Computed values

gaseous ScBr, name: scandium monobromide; ωB97M-V//ωB97X-D3(BJ); weight of Sc-centered 4s orbitals in the relaxed anion's excess-electron orbital 79 %; excess-electron orbital weight outside the occupied free-atom shells (relaxed anion) 15 %; r_rms of the extra electron's orbital in the relaxed anion 2.6 angstrom